Calculated properties

Crystal & Symmetry & Case & Functional & Result & experimental value \\
\hline
ScGaO3 & P63cm & - & DFT-r2SCAN & c44 119.2 GPa; Poisson's ratio ν_H in the Hill approximation 0.298; longitudinal sound velocity v_l (polycrystalline) 8.030 km s⁻¹; aggregate shear-wave velocity V_S 4.306 km s⁻¹; θ_D^el 646.4 K & - \\
chalcopyrite AgAlSe2 & I-42d & -3% biaxial strain in the (110) plane & HSE06@PBE & computed smallest direct gap 2.192 eV & unstrained AgAlSe2 (chalcopyrite, I-42d): band gap = 2.55 eV \\